With r²SCAN, we obtain for a substrate-free layer, 1.13 nm thick, parallel to the (10-10) plane of VSi$_{2}$ in P6$_{2}$22, #180 (17 atomic layers, symmetric Si termination, as-cut d$_{12}$ = 0.64 Å to the subsurface Si layer) (remark: magnetic here, unlike the bulk, perhaps spuriously) a relaxed interlayer spacing d_1,2 (layers numbered from the top) of 0.579 Å, a relaxed interlayer spacing d_2,3 (layers numbered from the top) of 0.588 Å and a relaxed interlayer spacing d_3,4 (layers numbered from the top) of 0.624 Å.
With r²SCAN, we obtain for a substrate-free layer, 3.15 nm thick, parallel to the (100) plane of OsAl in Pm-3m, #221 (atomic layers: 21, termination: Al on both faces) a relaxed interlayer spacing d_1,2 (layers numbered from the top) of 1.256 Å, a relaxed interlayer spacing d_2,3 (layers numbered from the top) of 1.557 Å and a relaxed interlayer spacing d_3,4 (layers numbered from the top) of 1.499 Å.
Calculations on a substrate-free layer, 1.19 nm thick, parallel to the (111) plane of Ag in Fm-3m, #225 (5 layers of atoms, upper face decorated with ordered chlorine adatoms at an areal density of 6.9 nm⁻²) with r²SCAN yield a relaxed interlayer spacing d_1,2 (layers numbered from the top) of 2.342 Å, a relaxed interlayer spacing d_2,3 (layers numbered from the top) of 2.379 Å and a relaxed interlayer spacing d_3,4 (layers numbered from the top) of 2.365 Å.
With r²SCAN, we obtain for a substrate-free layer, 1.07 nm thick, parallel to the (001) plane of TiSi$_{2}$ in Cmcm, #63 (6-layer slab) a relaxed interlayer spacing d_1,2 (layers numbered from the top) of 1.753 Å, a relaxed interlayer spacing d_2,3 (layers numbered from the top) of 1.814 Å and a relaxed interlayer spacing d_3,4 (layers numbered from the top) of 1.781 Å.